Computed values

[r²SCAN] monoclinic Rb3Y2ScSe3S3 (Cm, #8): energy of formation = -2.03 eV per atom
[an independent-particle absorption spectrum (r2SCAN, shifted to HSE06's gap)] rhombohedral Li2Nb4O11 (R3c, #161), gap: HSE06, wavelength: 589, thickness: 500: calculated height of the onset of absorption above the band gap = 0.24 eV, refractive index at 589 nm = 2.27, birefringence at 589 nm = 0.059